Simulation summary

With r²SCAN+SOC, we obtain for a neutral barium vacancy in Ba2MgCu2 in P4/mbm (40-atom simulation cell, with respect to the elemental phases) (remark: doubtful: it includes the strain energy of another functional's geometry) a formation energy E_f of 1.5 eV.
With r²SCAN, we obtain for a neutral silicon vacancy (3-fold site) in ScCoTiSi2 in C2/m (30-atom simulation cell, with respect to the elemental phases) a formation energy E_f of 3.5 eV.
Calculations on a neutral sulfur vacancy in Ag2CdGeS4 in I-42m (32-atom simulation cell, with respect to the elemental phases) with HSE (remark: doubtful: it includes the strain energy of another functional's geometry) yield a formation energy E_f of 2.0 eV.
With SevenNet-0 (machine-learned potential), we obtain for a neutral phosphorus vacancy (site 2 of 2) in Al6P2As3Sb in Pmm2 (24-atom simulation cell, with respect to the elemental phases) a formation energy E_f of 3.6 eV.
With PET-OMat-S (machine-learned potential), we obtain for neutral nickel on the tin site (site 2 of 2) in Ni3Ag3Sn2 in Pmm2 (32-atom simulation cell, with respect to the elemental phases) a formation energy E_f of 1.0 eV.
Calculations on a neutral cobalt vacancy (site 5 of 5) in Co7Ni5 in Pmm2 (Co-rich limit, 36-atom supercell) with HSE (remark: doubtful: it includes the strain energy of another functional's geometry) yield a formation energy E_f of 1.0 eV.
With r²SCAN, we obtain for a neutral indium vacancy (site 5 of 6) in In6GaTe4Se3 in Cm (42-atom simulation cell, with respect to the elemental phases) a formation energy E_f of 0.2 eV.
Calculations on a neutral barium vacancy (site 1 of 2) in Ba3Y2MoO9 in P-3m1 (30-atom simulation cell, with respect to the elemental phases) with r²SCAN yield a formation energy E_f of 9.2 eV.
Calculations on a neutral gallium self-interstitial in Ba2GaAsO in P-1 (30-atom simulation cell, with respect to the elemental phases) with vdW-DF2 (remark: doubtful: it includes the strain energy of another functional's geometry) yield a formation energy E_f of 1.9 eV.
Calculations on neutral magnesium on the indium site (next to 4 In and 8 Mg) in Mg4In3Ga2 in C2/m (36-atom simulation cell, with respect to the elemental phases) with MACE-MPA-0 (machine-learned potential) yield a formation energy E_f of 0.1 eV.
With MS1, we obtain for a neutral lanthanum vacancy in LaRh2Cu4 in I4/mmm (28-atom simulation cell, with respect to the elemental phases) (remark: doubtful: it includes the strain energy of another functional's geometry) a formation energy E_f of 3.5 eV.
With AM05, we obtain for neutral aluminum on the iridium site in MgIrRhAl in F-43m (32-atom simulation cell, with respect to the elemental phases) (remark: doubtful: it includes the strain energy of another functional's geometry) a formation energy E_f of 0.7 eV.
Calculations on neutral manganese on the cobalt site in HfNbMnCo in F-43m (32-atom simulation cell, with respect to the elemental phases) with GGA-PBEsol yield a formation energy E_f of 0.0 eV.
Calculations on a neutral P vacancy in CaFeIrP2 in I-4m2 (25-atom cell, from the pure elements) with HSE (remark: doubtful: it includes the strain energy of another functional's geometry) yield a formation energy E_f of 3.3 eV.
With MACE-MPA-0 (machine-learned potential), we obtain for neutral hafnium on the aluminum site (next to 8 Al and 4 Hf) in HfCr2Al5 in C2/m (32-atom simulation cell, with respect to the elemental phases) a formation energy E_f of 1.0 eV.
Calculations on a neutral scandium vacancy in ScPt2Zn in P4/mmm (32-atom simulation cell, with respect to the elemental phases) with GGA-PBEsol yield a formation energy E_f of 4.2 eV.
Calculations on a neutral oxygen interstitial in MgMo2Si2 in P4/mbm (30-atom simulation cell, with respect to the elemental phases) with GGA-PBEsol yield a formation energy E_f of -1.2 eV.
With GGA-PBEsol, we obtain for a neutral carbon self-interstitial in Hf6TiC7 in R-3m (42-atom simulation cell, with respect to the elemental phases) (remark: doubtful: it relaxed to a cell whose proportions differ from the given one's by over 8%) a formation energy E_f of 2.4 eV.
With r²SCAN+SOC, we obtain for a neutral germanium vacancy (site 5 of 5) in Ge13Si in R3 (Si-rich limit, 42-atom supercell) (remark: doubtful: it includes the strain energy of another functional's geometry) a formation energy E_f of 3.1 eV.
With HSE, we obtain for neutral rhodium on the gallium site in La3Rh4Ga2 in C2/m (27-atom simulation cell, with respect to the elemental phases) (remark: doubtful: it includes the strain energy of another functional's geometry) a formation energy E_f of 1.0 eV.
Calculations on a neutral potassium self-interstitial in KAs4O6Br in P6/mmm (36-atom simulation cell, with respect to the elemental phases) with LDA (remark: doubtful: it includes the strain energy of another functional's geometry) yield a formation energy E_f of 0.0 eV.
With LDA, we obtain for a neutral nitrogen vacancy (site 4 of 5) in ordered In0.2Ga0.8N in Cm (30-atom simulation cell, with respect to the elemental phases) (remark: doubtful: it includes the strain energy of another functional's geometry) a formation energy E_f of 2.9 eV.
With PET-OMat-S (machine-learned potential), we obtain for neutral cadmium on the calcium site in CaH2CdO2Cl2 in P3m1 (32-atom simulation cell, with respect to the elemental phases) a formation energy E_f of 4.1 eV.
With r²SCAN+D3(BJ)-ATM, we obtain for a neutral nitrogen vacancy (site 2 of 5) in ordered Sc0.875In0.125N in Pmmm (32-atom simulation cell, with respect to the elemental phases) a formation energy E_f of 4.3 eV.